Calculated properties

When Sb substituting for Pb in Pb2GeBr6 in P-31m (1 in 6) is calculated with rVV10 (remark: doubtful: the cell's symmetry or starting geometry may have kept it from a lower structure), the substitution energy E_sub is 2.25 eV. When an O dopant on a N site (O_N) (next to 4 V and 2 W) in V2W2CN3 in Fmm2 (on 1 of 9 sublattice sites) is calculated with PBEsol, the substitution energy E_sub is -0.44 eV. We ran r²SCAN+rVV10 on Ag substituting for In in wolframite-type InVO4 in P2/c (1 in 4) and found that its substitution energy E_sub is 5.60 eV. When a Ni dopant on a Cu site (Ni_Cu) in CaCuAs in P31m (on 1 of 9 sublattice sites) is calculated with mBEEF (remark: doubtful: it includes the strain energy of another functional's geometry), the substitution energy E_sub is 0.28 eV. We ran optB88-vdW on a Sc dopant on a Hf site (Sc_Hf) (15-fold site) in Hf2TiPd4As4 in P1 (on 1 of 6 sublattice sites) (remark: doubtful: it includes the strain energy of another functional's geometry) and found that its substitution energy E_sub is -0.56 eV. When a Ce dopant on a Ba site (Ce_Ba) in BaTiO3 in Amm2 (on 1 of 6 sublattice sites) is calculated with PBEsol, the substitution energy E_sub is -0.34 eV. We ran PET-OMAD-S (machine-learned potential) on a Pb dopant on a Si site (Pb_Si) (site 5 of 7) in ordered Sn0.25Ge0.3125Si0.4375 in P3m1 (on 1 of 21 sublattice sites) and found that its substitution energy E_sub is 0.44 eV. When Zn substituting for Au in LaYAuSi3 in Fmmm (1 in 4) is calculated with r2SCAN, the substitution energy E_sub is 0.97 eV. We ran PET-OMAD-S (machine-learned potential) on a Se dopant on an As site (Se_As) (site 2 of 3) in In5AlN3As3 in Cm (on 1 of 9 sublattice sites) and found that its substitution energy E_sub is -0.94 eV. We ran HSE06 on a Fe dopant on a vanadium site (Fe_V) (site 3 of 5) in V11Ru in C2/m (on 1 of 22 sublattice sites) (remark: doubtful: this method may have relaxed the cell to another structure than the given one) and found that its substitution energy E_sub is 0.36 eV. When a S dopant on a Se site (S_Se) in AgAlSe2O8 in C2/m (on 1 of 8 sublattice sites) is calculated with r2SCAN, the substitution energy E_sub is -3.22 eV. We ran LDA on Hg substituting for Cd (site 4 of 7) in Cd7SSe2Te4 in Cm (1 in 14) (remark: doubtful: it includes the strain energy of another functional's geometry) and found that its substitution energy E_sub is 0.68 eV. When Cd substituting for Zn (next to 5 Ir, 1 Sr and 4 Zn) in SrIr5Zn7 in C2 (1 in 14) is calculated with PET-MAD-S 1.6 (machine-learned potential), the substitution energy E_sub is 0.55 eV. We ran r2SCAN on Ru substituting for Fe in FeAl3 in P42/mnm (1 in 8) and found that its substitution energy E_sub is -1.10 eV. When a Ni dopant on a Fe site (Ni_Fe) in Sc2Fe3Ir in R-3m (on 1 of 12 sublattice sites) is calculated with PET-OMat-S (machine-learned potential), the substitution energy E_sub is -0.21 eV. When Ta substituting for Pb in rock-salt PbTe in Fm-3m (1 in 16) is calculated with HSE06 (remark: doubtful: it includes the strain energy of another functional's geometry), the substitution energy E_sub is 2.69 eV.